Calculated properties

According to r²SCAN ΔSCF on r²SCAN+rVV10 geometries, a surface Ru atom (bonded to 9 Ru, and to Cl of the adsorbate; 1.2 Å below the adsorbate-free surface's top heavy atom; one of 3 alike) beside intact adsorbed TiCl4 on Ru(0001), with a quarter layer of O in hcp hollows (2×2) (coverage 0.99 per nm²) (remark: its lab check passed, but had no case like this; partly dissociated, with a bond stretched by over 18%; at best metastable, as a reacted form is lower; a bond of the surface opens) has a Ru 3d5/2 binding energy (referenced to the Fermi level, calibrated to one measured line) of 279.73 eV, a Ru 3d5/2 binding energy shift relative to the substrate peak of -0.27 eV, a ΔBE_initial(Ru 3d5/2) vs. substrate peak of -0.23 eV and a Ru 3d5/2 XPS shift due to final-state effects, measured from the substrate's own peak of -0.04 eV.